| compound | space group | theory | result |
|---|---|---|---|
| Mg2AuGa3 | R-3m | r2SCAN, for the best-conducting or the mean polarisation | first plasmon energy E_p (best-conducting or mean polarisation) 14.29 eV |
| cubic Ta2CrRu | Fm-3m, #225 | DFT-PBEsol | electrical resistivity at 300 K 8.9 μΩ·cm |
| tetragonal TaH | P4/nmm, #129 | DFT (r2SCAN) | calculated bandgap energy 0.00 eV |
| SrPd3P | P4mm | DFT (r2SCAN) | net magnetization 0.00 μB per atom |
| K2BH4 | P3m1 | r2SCAN+rVV10 | E_form -0.36 eV atom⁻¹ |
| Hf2TcH | I-4m2 | anisotropic Eliashberg theory in PBEsol | T_c (aniso. Eliashberg) 0.7 K |
| Th2Ge | I4/mcm | linear response in r2SCAN | e-ph coupling parameter λ from the r²SCAN meta-GGA 0.29 |
| rhombohedral YZn2SbO6 | R3, #146 | hybrid DFT (HSE06) | E_form -2.05 eV atom⁻¹ |